Calculated properties

## YAlO3 (Pnma), temperature: 600
r²SCAN results
κL,c(600 K) from DFT (r2SCAN) + phonon BTE: 6.15 W m-1 K-1

## GaAl4Sb5 (Imm2), temperature: 600
r²SCAN+rVV10 results
κL,c(600 K) from DFT (r2SCAN) + phonon BTE: 15.41 W m-1 K-1

## Cu2ZnSiSe3S (Cm), temperature: 600
r²SCAN results
κL,c(600 K) from DFT (r2SCAN) + phonon BTE: 2.58 W m-1 K-1